DFT results

crystal & symmetry & system & observed & theory & remark & net magnetic moment [μB per atom] \\
\hline
MnTa2S6 & C2/m & 2D form, 1 layer & - & r2SCAN+D3(BJ) & - & 0.14 \\
Ba3Fe2O8 & R-3m & - & - & WC & - & 0.46 \\
CsRb2CrF6 & Fm-3m & - & - & vdW-DF & - & 0.30 \\
BaMnP2Se8 & P-3 & (10-10) face, 10.5 Å film & - & r²SCAN & - & 0.25 \\
VNi8 & I4/mmm & (1 0 1) face, 9.4 Å film & - & GGA-PBEsol & - & 0.17 \\
Fe3Pt & I4/mmm & (100) surface, 9.1 Å film & - & HSE & doubtful: the run may have ended in a false, metastable or unconverged electronic or spin state & 2.46 \\
Cs2KMoBr6 & Fm-3m & - & - & LDA & - & 0.30 \\
CoCu & R-3m & (11-20) face, 5.0 Å film & - & PBEsol+SOC & - & 0.87 \\
MoMn2Al & P4/mmm & (1 1 0) face, 6.2 Å film & - & GGA-PBEsol & doubtful & 0.65 \\
MnCu2Al Heusler alloy & Fm-3m & (1 1 0) face, 8.3 Å film & - & optB86b-vdW & - & 0.93 \\
Mn3Zn2Ga2 & C2/m & (1 0 0) face, 13.4 Å film & - & LDA & - & 1.23 \\
RbMgCrBr6 & - & (11-20)-oriented slab, about 10 Å thick, with I for the outermost Br & - & r²SCAN & - & 0.33 \\
TaCo4Ga3 & I4/mmm & (100) surface, 8.2 Å film & - & r²SCAN & - & 0.41 \\
CrIr5 & Cmmm & - & - & HSE12 & - & 0.15 \\
MnAl & Pmma & (1 0 0) face, 21.3 Å film & - & HSE & - & 1.69 \\
EuI2 & P21/c & - & - & TM & - & 2.33 \\
MnNiF6 & R-3 & - & saturation moment per atom = 0.569 μB (LiSbF6 type, 4.2 K, magnetization vs 1/H) & GGA-PBEsol & - & 0.62 \\
Rb2RhCo2S4 & Fmmm & (110) surface, 4.9 Å film & - & GGA-PBEsol & - & 0.56 \\
IrFe8 & I4/mmm & - & - & GGA-PBEsol & doubtful & 0.02 \\
Fe4Ni & - & (10-11) film, about 8 Å thick ({733} on the underlying cubic axes) & - & GAM & - & 2.40 \\
FeNi4Al & C2/m & (1 0 0) face, 15.2 Å film & - & GGA-PBEsol & - & 0.61 \\
RuCo2Al3 & P4/mmm & (1 1 0) face, 4.1 Å film & - & HSE & doubtful & 0.56 \\
MnBiSe2Br & Pnma & (0 0 1) face, 12.7 Å film & - & GGA-PBEsol & not the ground state & 0.99 \\
PtNi2Cu3 & Cm & (0 1 0) face, 3.9 Å film & - & vdW-DF-C09 & doubtful & 0.20 \\
MgNiN & P4/mmm & (1 1 0) face, 8.8 Å film & - & GGA-PBEsol & - & 0.03 \\
RbMoPO5Cl & P4/nmm & - & - & PBEsol+SOC & - & 0.11 \\
NaFeO6I & P312 & (11-20) face, 5.0 Å film & - & vdW-DF2 & - & 0.22 \\
V2Mn3Al & P4/mmm & (1 1 0) face, 8.1 Å film & - & r²SCAN & doubtful & 0.85 \\
LaNbMnGe2 & I-4m2 & - & - & r²SCAN & - & 0.50 \\
Ir8Co & I4/mmm & (100) surface, 12.1 Å film & - & HSE & - & 0.30 \\
RbMnBr3 & P63/mmc & - & - & r2SCAN+rVV10 & not the ground state & 1.00 \\
FeCoNi & - & (001)-oriented slab, about 11 Å thick (on the ordered crystal's own axes), with Al for the outermost Fe & - & HISS & - & 1.51 \\